Computed values

With LDA, we obtain for GaIn₃Se₄ (No. 156) (remark: doubtful: the gap is so narrow that the bands may be crossed or inverted) a theoretical band-gap energy of 0.14 eV.